Calculated properties

compound & space group & functional & remark & magnetization M [Bohr magnetons per atom] \\
\hline
CsPbCu$_{4}$Br$_{7}$ (cesium lead copper bromide) & F$\bar{4}$3m & r2SCAN+rVV10 & - & 0.00 \\
BaScSb$_{2}$ (barium scandium antimonide) & P2$_{1}$/c & optB86b-vdW & - & 0.00 \\
ZnTiWO$_{6}$ (zinc titanium tungsten oxide) & P3 & HSE06 & - & 0.00 \\
GePbSe$_{2}$ & R3m & r2SCAN+rVV10 & - & 0.00 \\
tetragonal silicon disulfide & I$\bar{4}$2d & r2SCAN & - & 0.00 \\
AsCHfSc & P6$_{3}$mc & r2SCAN+rVV10 & - & 0.00 \\
Fe$_{2}$Ga$_{3}$N$_{5}$ (iron gallium nitride) & I$\bar{4}$m2 & r2SCAN & - & 0.00 \\
B$_{3}$F$_{10}$NO & P1 & r2SCAN+rVV10 & - & 0.00 \\
AcMgSb$_{2}$ (actinium magnesium antimonide) & Pbcm & optB86b-vdW & - & 0.00 \\
CaNiAl$_{4}$Ge$_{2}$ (calcium nickel aluminum germanide) & R$\bar{3}$m & r2SCAN & - & 0.00 \\
Ca$_{2}$MgTe$_{3}$ (calcium magnesium telluride) & R$\bar{3}$m & r2SCAN+rVV10 & - & 0.00 \\
intermetallic LuAg$_{4}$ & I4/m & r2SCAN & - & 0.00 \\
La$_{2}$NpO$_{4}$S & Amm2 & r2SCAN+U & the magnetic order is undecided & 0.38 \\
radium telluride (RaTe) & Fm$\bar{3}$m & r2SCAN+rVV10 & - & 0.00 \\
intermetallic Mg$_{3}$Ta$_{3}$Au$_{4}$ & P4/mmm & r2SCAN & - & 0.00 \\
NaLa2AuO6 & P21/c & r2SCAN & - & 0.00 \\
Si2B2O7 & Pmn21 & HSE06 & - & 0.00 \\
HKN$_{3}$ & P1 & HSE06 & - & 0.00 \\
SrLa$_{2}$Bi$_{2}$O$_{2}$ (strontium lanthanum bismuth oxide) & I4/mmm & r2SCAN & - & 0.00 \\
tristrontium silicate (Sr$_{3}$SiO$_{5}$) & P4/ncc & r2SCAN & - & 0.00 \\
KNa$_{8}$O$_{3}$S$_{9}$V$_{3}$ & P2$_{1}$ & HSE06 & - & 0.00 \\
LiCuO2 & I41/amd & HSE06 & - & 0.00 \\
Rh$_{3}$B$_{2}$ (rhodium boride) & R$\bar{3}$c & r2SCAN & - & 0.00 \\
Zr$_{2}$Se$_{3}$ (zirconium selenide) & R$\bar{3}$ & r2SCAN+rVV10 & - & 0.00 \\
TiTa$_{3}$N$_{4}$ (titanium tantalum nitride) & P$\bar{6}$m2 & PBEsol & - & 0.00 \\
β-dicalcium silicate & - & r2SCAN & - & 0.00 \\
Tl4PbBi3 & Im-3m & r2SCAN & - & 0.00 \\
strontium cyanate (SrC$_{2}$O$_{2}$N$_{2}$) & R3c & r2SCANh & - & 0.00 \\
C$_{7}$MgSi$_{7}$ & P3m1 & HSE06 & - & 0.00 \\
CrMoO$_{6}$ (chromium molybdenum oxide) & P2$_{1}$/c & r2SCAN & - & 0.00 \\
CsCuVO4 & Pna21 & r2SCAN+U & - & 0.00 \\
TlAgTiTe$_{3}$ (thallium silver titanium telluride) & Cmcm & r2SCAN & the magnetic order is undecided & 0.00 \\